Calculated properties

| Formula | Space group | Case | Theory | Remark | Surface formation energy [J m⁻²] | observed |
|---|---|---|---|---|---|---|
| ZnSnAsP | Cc, monoclinic | (010) facet, 8.1 Å film | LDA | doubtful: it includes the strain energy of another functional's geometry | 0.80 | - |
| BPS4 | I-4, tetragonal | (100) facet, 7.9 Å film | LDA | doubtful: it includes the strain energy of another functional's geometry | 0.79 | - |
| RhCo | C2/m | (001) surface, 11.8 Å film | PBEsol | - | 2.65 | - |
| VPt3 | Pm-3m | (111) surface, 13.6 Å film | PBEsol | doubtful: it includes the strain energy of another functional's geometry | 2.06 | - |
| Nb2CO | P-6m2, hexagonal | (11-20) facet, 6.0 Å film | LDA | doubtful: it includes the strain energy of another functional's geometry | 3.00 | - |
| TiMoN | I-4m2, tetragonal | (100) facet, 8.5 Å film | MACE-MPA-0 (machine-learned potential) | - | 1.96 | - |
| KZn2Ga2 | P4/nmm, tetragonal | (100) facet, 6.7 Å film | LDA | - | 0.76 | - |
| VCo2NiSi2 | Pmn2_1, orthorhombic | (100) facet, 5.4 Å film | MACE-MPA-0 (machine-learned potential) | - | 2.35 | - |
| PtNiGe2 | Pmn21 | (100) surface, 5.4 Å film | r2SCAN+rVV10 | doubtful: it includes the strain energy of another functional's geometry | 1.62 | - |
| GaAlAsSb | P3m1 | (11-20) surface, 8.4 Å film | PBEsol | - | 0.50 | - |
| cubic Mo4GaS8 | - | (001) facet, 14.7 Å film | PBE | - | 0.37 | - |
| TiCr2Si6 | C222 | (001) surface, 6.3 Å film | MACE-MPA-0 (machine-learned potential) | - | 1.91 | - |
| L10 AuCu | P4/mmm | (110) surface, 16.0 Å film | PBEsol | - | 1.42 | - |
| Mn2PdNi | P4/mmm, tetragonal | (110) facet, 4.1 Å film | PET-OMat-S (machine-learned potential) | - | 1.57 | - |
| MoPt2-type VPt2 | - | (010) facet, 9.4 Å film | PBE | doubtful: it includes the strain energy of another functional's geometry | 2.88 | - |
| Zn5SeTe4 | I-4, tetragonal | (100) facet, 9.5 Å film | PBEsol | - | 0.62 | - |
| Co3Pd2 | C2/m, monoclinic | (001) facet, 4.1 Å film | SevenNet-0 (machine-learned potential) | - | 1.76 | - |
| ZnSnCTe | R3m, rhombohedral | (11-20) facet, 5.6 Å film | PBEsol | - | -0.33 | - |
| TiMo | Cmmm, orthorhombic | (010) facet, 11.7 Å film | SevenNet-0 (machine-learned potential) | - | 2.34 | - |
| CuVOTe | P4/nmm | (100) surface, 3.6 Å film | PBEsol | - | 0.40 | - |
| Rh2O3(II)-type Al2O3 | - | (100) facet, 14.2 Å film | PBE | - | 1.29 | Al2O3 (phase not stated): mean surface energy = 0.905 J/m² (face) |
| rhombohedral Bi | - | (0001) facet, 7.8 Å film | PBE+D3(BJ) | doubtful: it includes the strain energy of another functional's geometry | 0.41 | Bi (phase not stated): mean surface energy = 0.501 J/m² (509 to 518 K) |
| zinc-blende ZnS | - | (110) facet, 13.3 Å film | PBE | doubtful: it includes the strain energy of another functional's geometry | 0.41 | - |
| sudburyite (PdSb) | P6_3/mmc, hexagonal | (10-10) facet, 3.5 Å film | PET-MAD-S 1.6 (machine-learned potential) | - | 0.71 | - |